Simulation summary

Compound	Symmetry	Case	Method	Result
NbMnSi	P-62m	-	LAK	density of states within about 0.2 eV of the Fermi energy 0.651 states/eV per atom; spin polarization P close to the Fermi level -3.42 %; maximum site-projected spin moment 3.157 μB
Cu3Al	Pmmn	-	DFT-PBEsol	density of states within about 0.2 eV of the Fermi energy 0.330 states/eV per atom
In2GaNAs2	Imm2	-	TPSS	density of states within about 0.2 eV of the Fermi energy 0.106 states/eV per atom
HfPtSe4	C2/m	+3.6% equibiaxial strain in (100)	DFT (LDA)	density of states within about 0.2 eV of the Fermi energy 0.181 states/eV per atom
CoAuZn3	P3m1	-	DFT-PBEsol	density of states within about 0.2 eV of the Fermi energy 0.614 states/eV per atom
In2SbBi	P21/m	+1.6% equibiaxial strain in (001)	DFT-PBE	density of states within about 0.2 eV of the Fermi energy 0.294 states/eV per atom; average in-plane stress (tensile positive) 0.586 GPa
ordered Ta0.5Nb0.5Ru3	P4/mmm	-	DFT (LDA)	density of states within about 0.2 eV of the Fermi energy 1.105 states/eV per atom
Co3PdCu2	P3m1	-	DFT-PBEsol	density of states within about 0.2 eV of the Fermi energy 0.778 states/eV per atom; spin polarization P close to the Fermi level -57.00 %; maximum site-projected spin moment 1.829 μB
CuAl2B6	C2/m	-2.4% equibiaxial strain in (001)	DFT-PBEsol	density of states within about 0.2 eV of the Fermi energy 0.176 states/eV per atom; strain energy 9.931 meV/atom; average in-plane stress (tensile positive) -7.855 GPa
VSn2S3Se3	P3m1	(0001) biaxial strain, ε∥ = -3%, ε⊥ = 0	DFT (LDA)	density of states within about 0.2 eV of the Fermi energy 0.239 states/eV per atom; spin polarization P close to the Fermi level 37.29 %; maximum site-projected spin moment 1.187 μB
trivanadium tetrasulfide	C2/m	-	DFT (LDA)	density of states within about 0.2 eV of the Fermi energy 0.669 states/eV per atom; spin polarization P close to the Fermi level 3.31 %; maximum site-projected spin moment 1.179 μB
CuPt-ordered InSb0.5As0.5	-	-	DFT-PBEsol	density of states within about 0.2 eV of the Fermi energy 0.035 states/eV per atom; total-energy difference E − E_I-42d 15.96 meV/atom